PdSn in No. 194; HISS; calculated band gap E_g: 0.00 eV [experiment: PdSn (B31, Pnma): band gap 0 eV (a metal, no gap)]
Ti2V3C4 in C2/m, (001) surface, 19.0 Å film; HISS; calculated band gap E_g: 0.00 eV